Simulation summary

At the PET-OMAD-S (machine-learned potential) level, Pd2CuAl (space group Pmmm) (remark: doubtful: it relaxed to a cell whose proportions differ from the given one's by over 8%) shows an isotropic shear modulus μ (Hill approximation) of 59.45 GPa, a Hill-averaged Young's modulus of 159.4 GPa, a Poisson's ratio from the Hill-averaged bulk and shear moduli of 0.341, a polycrystalline P-wave velocity of 5.116 km/s, a transverse acoustic velocity vT in polycrystalline form of 2.516 km/s and an elastic-constant Debye temperature TD of 354.0 K. According to DFT (PBEsol), ordered Nb5Mo0.5W0.5 (space group C2/m) has a polycrystalline P-wave velocity of 5.025 km/s, a transverse acoustic velocity vT in polycrystalline form of 1.915 km/s and an elastic-constant Debye temperature TD of 251.1 K. According to rev-vdW-DF2, Te4O6Cl3F (space group P1) has a ΔHf of -1.13 eV atom⁻¹. At the r2SCAN+rVV10 level, a sheet of TaMoS2Te2 (space group Pm) (3 layers) shows an electronic density of states near the Fermi level (within about 0.2 eV) of 0.579 states/eV per atom. According to PET-MAD-S 1.6 (machine-learned potential), ordered K0.5Na0.5Li2AgI4 (space group Cm) has an elastic-constant Debye temperature TD of 87.47 K. At the M06-SX level, the neutral point defect Va_Cr (site 2 of 3) in KCr5Se8 (space group C2/m) (calculated in a cell of 28 atoms) (remark: doubtful) shows a calculated energy gap between occupied and unoccupied states of 0.000 eV and a total magnetization of the cell of 24 Bohr magnetons. At the PBEsol+DMFT level, CrRh4Ga3 (space group R-3m) shows a long-time d-shell moment in the paramagnet (maximum over sites) of 3.690 Bohr magnetons and a largest unscreened (instantaneous) d-shell local moment of 3.882 Bohr magnetons. According to DFT (PBEsol), Lu4B3C4 (space group P2/m) has a cell parameter a of 3.362 Å, a b-axis lattice constant of 3.443 Å and a c lattice constant of 11.67 Å.